Calculated properties

CoAuNi2Si4 in Pm; r2SCAN; DOS near EF (about ±0.2 eV): 0.275 states/eV per atom